When N on Si's site with added H near the interface of SiO2 on Si0.75Ge0.25(001) strained to Si (distance from interface 1 into the Si0.75Ge0.25: 3.8 Å) is calculated with DFT (r2SCAN) (remark: one site in one model; the passivant doesn't stay bonded at the defect; this method missed its lab check), the Si–H separation at charge state 0 is 1.477 angstrom, the harmonic ν(Si-H) at charge state 0 is 2245 1/cm, the anharmonic Si–H stretching frequency, charge state 0 is 2168 1/cm, the harmonic ν(Si-D) at q = 0 is 1615 1/cm and the anharmonic Si-D stretch wavenumber at charge state 0 is 1575 1/cm.